DFT results

r2SCAN+rVV10 gives Cs2NaGeAs2 [Ibam] a closest Ge–As contact distance of 2.63 Å, a closest Na–As contact distance of 2.97 Å and a closest Cs–As contact distance of 3.61 Å.